Simulation summary

## Hg5CdTe6 (space group P31m, no. 157)
SevenNet-l3i5 (machine-learned potential) results
bulk modulus B0: 34 GPa

## CsB3S5 (space group P1, no. 1)
PBEsol results
bulk modulus B0: 21 GPa

## CdPt2Sc (space group I-4m2, no. 119)
MACE-MPA-0 (machine-learned potential) results
bulk modulus B0: 141 GPa

## CdMg2Pd9 (space group P-3m1, no. 164)
SevenNet-0 (machine-learned potential) results
bulk modulus B0: 128 GPa

## CdAgI3 (space group C2/m, no. 12)
PBEsol results
bulk modulus B0: 15 GPa

## ZnNiTe (space group F-43m, no. 216)
PET-OMat-S (machine-learned potential) results
bulk modulus B0: 90 GPa

## Au3Ir (space group Pm-3m, no. 221)
PBEsol results
bulk modulus B0: 216 GPa

## TaLiO2 (space group P6_3/mmc, no. 194)
LDA results
bulk modulus B0: 184 GPa

## AlYF6 (space group Fm-3m, no. 225)
PET-MAD-S 1.6 (machine-learned potential) results
bulk modulus B0: 96 GPa

## ZnBeMg2S4 (space group R3m, no. 160)
PBEsol results
bulk modulus B0: 69 GPa

## ZnRb2Se2 (space group Ibam, no. 72)
PBEsol results
bulk modulus B0: 22 GPa

## AlCo2Ge2 (space group P-3m1, no. 164)
PBEsol results
bulk modulus B0: 157 GPa